Simulation summary

At the SevenNet-0 (machine-learned potential) level, Ca3Mg2Ge4 (#12) shows a formation energy of -0.6 eV per atom.

According to HSE06, SrPS4 (#2) (remark: doubtful) has an electron effective mass of 1.80 electron masses.

At the PET-OMAD-S+D3(BJ) (machine-learned potential) level, Hf4SnS7Se3 (#156) shows a formation energy of -1.4 eV per atom.

At the TPSS level, NbCuNi (#28) (remark: doubtful: it includes the strain energy of another functional's geometry) shows a formation energy of 0.0 eV per atom.